WC gives Al4Sb3P (P-43m) (+3% uniaxial strain parallel to [111]) a reciprocal of the direction-averaged inverse hole effective mass of 0.182 m_0, an energy difference ΔE with respect to the unstrained lattice of 7.599 meV per atom and a σ_uniaxial (tensile > 0) of 2.990 GPa.
PBE gives Hf3ZrO8 (Amm2) (-0.8% uniaxial strain parallel to [100]) (remark: doubtful) a reciprocal of the direction-averaged inverse hole effective mass of 1.191 m_0.